Simulation summary

crystal, space group, case, theory, remark, result
rhombohedral LiNbO3, #161, substitutional strontium on the lithium site, r²SCAN, this charge state isn't settled, "nearest-neighbour Sr–O distance, charge state 0 2.26 Å; Δr(Sr) from the lattice site, q = 0 0.45 Å"
ordered Hf0.5Zr0.5O2, #2, "substitutional strontium on the hafnium site, alloy with an ordered atomic arrangement", DD-RSH-CAM, -, "nearest-neighbour Sr–O distance, charge state +1 2.25 Å; Δr(Sr) from the lattice site, q = +1 0.24 Å; nearest-neighbour Sr–O distance, charge state 0 2.27 Å; Δr(Sr) from the lattice site, q = 0 0.18 Å; nearest-neighbour Sr–O distance, charge state -2 2.27 Å; Δr(Sr) from the lattice site, q = -2 0.11 Å"